Calculated properties

## rhombohedral Al$_2$As$_3$Ga$_2$Sb (R3m)
r²SCAN results
electron effective mass m*: 0.09 m_0

## tetragonal AuScTe$_2$ (I$\bar{4}$2d)
SOGGA results
electron effective mass m*: 0.65 m_0

## tetragonal AuLa$_2$LiO$_2$Se$_2$ (P$\bar{4}$m2), biaxial ε$_∥$ = +2.4%, (001) plane
HSE06 results
calculated minimum direct band gap: 2.090 eV

## orthorhombic Mg$_2$S$_3$TeZn$_2$ (Amm2), P = 3 GPa
HSE06 results
average volume per atom: 22.5 Å³ per atom

## orthorhombic AlInPSb (Pmc2$_1$)
MGGAC results
remark: doubtful
electron effective mass m*: 0.28 m_0

## trigonal AsCsHNa (P3m1)
r²SCAN results
average volume per atom: 29.2 Å³ per atom

## hexagonal AgSn$_2$Ti$_6$ (P$\bar{6}$2m)
optB86b-vdW results
formation enthalpy: -0.14 eV per atom

## tetragonal MgNSY (P4/mmm)
PBEsol results
formation enthalpy: -1.46 eV per atom

## cubic HfMgPtZn (F$\bar{4}$3m), biaxial ε$_∥$ = +1.5%, (001) plane
r²SCAN results
average volume per atom: 17.0 Å³ per atom

## monoclinic Li$_2$Pb$_2$S$_3$ (C2/m)
HSE06 results
average volume per atom: 23.2 Å³ per atom

## monoclinic GePb$_5$Sn$_2$ (Pm), biaxial ε$_∥$ = +4.5%, (001) plane
PBEsol+SOC results
calculated band-gap energy: 0.00 eV

## tetragonal Ag$_2$CdZn (I$\bar{4}$m2)
MACE-MPA-0 (machine-learned potential) results
formation enthalpy: -0.04 eV per atom